Calculated properties

With RPBE//r2SCAN+rVV10, we obtain for the reaction O-SiH2I* + H2O → O-SiH2(OH)* + HI (co-reactant's ligand exchange; following O-H* + SiH2I2 → O-SiH2I* + HI; the grafted Si is bonded to one O of the surface) on a-SiO$_2$ with 4.1 OH/nm² (surface cell area 1.45 nm²) (remark: r2SCAN+rVV10 missed its lab check on barriers; one patch of a glass that a learned potential made) an activation barrier (from the adsorbed state) of 0.70 eV, a transition-state energy (relative to the separated reactants) of 0.47 eV and a reverse barrier (from the adsorbed products) of 0.81 eV. Calculations on the $\mathrm{C_{Si}}$-$\mathrm{Au_{Si}}$ associate in diamond cubic silicon (defect charge 0, Cs symmetry, near-C3v geometry) with DFT (r2SCAN) yield a mean distance from C to 3 Si neighbours (for the defect's C, 64-site cell, one k-point) of 1.948 Å and a net spin moment of 1 μB. Calculations on Al-substituted InGaZnO$_4$ (R3m, 25% of the Zn sublattice, 3.1×10²¹ cm⁻³) (Ga and Zn on separate crystal planes, periodically arranged neutral dopants, cell fixed to the undoped r2SCAN one, spin-orbit interaction omitted) with DFT (r2SCAN) (remark: not checked against measurements) yield a number of free electrons per dopant of 1. Calculations on the gas-phase ion-pair formation e⁻ + CH3CO → CH2=C=O⁺ + H⁻ + e⁻ (parent molecule: acetyl radical) with r2SCAN-D4//ωB97X-D3(BJ) (remark: not checked against measurements) yield a thermochemical threshold energy at 0 K of 10.56 eV. Calculations on interstitial H in non-crystalline InGaZnO$_4$ (q = 0, H–Zn = 1.78 Å, nearest O at 2.42 Å from H) with DFT (r2SCAN) (remark: a learned potential made the glass) yield a Bader charge of H of -0.06 e. With B3LYP-D4/C-PCM with 12 explicit outer waters, we obtain for MoO$_3$(C$_9$H$_6$NO)(OH)²⁻ (aq) (octahedral, singlet, ligand bound by 1 phenolic O and 1 ring N; ligand, in any protonation state: 8-hydroxyquinolinate) a mean bond length from Mo to the ligand's phenolic O of 2.213 Å, a mean bond length from Mo to the ligand's ring N of 2.345 Å, a mean bond length from Mo to oxo of 1.758 Å, a mean bond length from Mo to hydroxide of 2.132 Å, a number of hydrogen bonds donated to the outer waters of 1 and a number of hydrogen bonds accepted from the outer waters of 8. Calculations on the $\mathrm{V_{N}}$-$\mathrm{V_{Al}}$ associate in 2H-aluminum nitride (charge +1, spin 1/2, about C1 symmetry, nucleus: N with 4 Al at 1.88 to 1.90 Å, 2.91 Å from the atom with the most spin, the higher in isotropic coupling's size of 2 such) with hybrid DFT (HSE06) yield a principal ¹⁴N hyperfine value (smallest in size) of 1.79 MHz, a principal ¹⁴N hyperfine value (middle in size) of 1.79 MHz, a principal ¹⁴N hyperfine value (largest in size) of 7.43 MHz and a core-polarization part of the isotropic ¹⁴N hyperfine coupling of -1.70 MHz. Calculations on a vacancy of Si in HfSiO4 (space group I41/amd) (net spin 1 μB at charge -3 and 0 μB at charge -4, in a metastable form at charge -3) with hybrid DFT (HSE06) (remark: one charge is never the lowest (negative U); an unsure charge correction) yield a mass-weighted displacement ΔQ between the charge states (-3/-4) of 3.43 amu^½ Å and a largest displacement of an atom between the charge states (-3/-4) of 0.18 Å.